Computed values

| Compound | Symmetry | Case | Functional | Result |
|---|---|---|---|---|
| Al3B2P3As2 | R3m | - | r2SCAN | energy of formation -0.3 eV per atom |
| RhLa3Te2 | I4/mmm | - | HSE06 | density of states within about 0.2 eV of the Fermi level 0.544 states/eV per atom; shear modulus (Hill average) 27.15 GPa; Young's modulus (Hill average) 69.75 GPa; elastic constant C11 78.15 GPa; elastic constant C12 52.39 GPa; elastic constant C13 26.19 GPa |
| Al4Co2Sc3 | P-6 | spins alternating (0001) planes | r2SCAN | volume 16 Å³ per atom |
| Al4Au2Sc3 | C2/m | on the lattice of Sc3Au2Ga4 | r2SCAN-L | density of states within about 0.2 eV of the Fermi level 0.527 states/eV per atom |